Crystal & Symmetry & Theory & Formation enthalpy [eV per atom] & experiment \\
\hline
Al2Au3La & Cmcm & DFT-r2SCAN & -0.75 & - \\
SrCrO5As & C2/c & r2SCAN+U & -2.31 & - \\
FeLi2GeO4 & Pmn2_1 & r2SCAN+U & -2.04 & - \\
Al6GaZn & P4/mmm & DFT-r2SCAN & 0.05 & - \\
BaPd2Ge2 & Cmcm & DFT-r2SCAN & -0.72 & - \\
Cu3PdSc4 & P4/mmm & DFT-r2SCAN & -0.43 & - \\
YPdPt4Al2 & I4/mmm & DFT-r2SCAN & -1.14 & - \\
Al14Cr & P4_2/mnm & DFT-r2SCAN & 0.04 & - \\
Y8Bi3AsTe4 & R-3m & r2SCAN+rVV10 & -1.45 & - \\
Ga4PdRu2 & I4/mmm & DFT-r2SCAN & -0.41 & - \\
PdPbRb2Br6 & Fm-3m & r2SCAN+rVV10 & -1.20 & - \\
GaPdZr & P6_3/mmc & DFT-r2SCAN & -0.77 & - \\
PdNi3Ti2ZrAs4 & Pm & DFT-r2SCAN & -0.79 & - \\
RbKGa2H8 & R-3 & DFT-r2SCAN & -0.25 & - \\
Ir3Ru2La2B4 & Fmmm & DFT-r2SCAN & -0.73 & - \\
Zr2PuLi2S6 & C2/m & DFT-r2SCAN & -1.82 & - \\
C8H13F2N3O3S & P21 & r2SCAN+rVV10 & -0.50 & - \\
Ni7Co3 & C2/m & DFT-r2SCAN & 0.00 & - \\
PdIrGe2 & P2_1/m & DFT-r2SCAN & -0.41 & - \\
Pd6SnTe & P4/mmm & DFT-r2SCAN & -0.32 & - \\
YNbO4 & I41/amd & DFT-r2SCAN & -3.34 & - \\
ScRu2Si & Fm-3m & DFT-r2SCAN & -0.70 & - \\
Rb3SiH7 & P4/mbm & DFT-r2SCAN & -0.25 & - \\
AgCu3 & C2/m & DFT-r2SCAN & 0.10 & - \\
EuNpN3 & Imma & DFT-r2SCAN & -1.24 & - \\
PdNiSrP2 & I-4m2 & DFT-r2SCAN & -0.82 & - \\
Ca2VO4 & Pbam & r2SCAN+U & -3.02 & - \\
VPd2Au6 & C2/m & DFT-r2SCAN & -0.13 & - \\
CsHfPS5 & P-1 & r2SCAN+rVV10 & -1.22 & - \\
Sr2Pt3InAl4 & P-4m2 & DFT-r2SCAN & -0.87 & - \\
Al2Sc & P6_3/mmc & DFT-r2SCAN & -0.53 & Al2Sc (Fd-3m): formation enthalpy = -141.6 kJ/mol (reaction calorimetry) \\
FeVP2O8 & P2_1/m & r2SCAN+U & -2.36 & - \\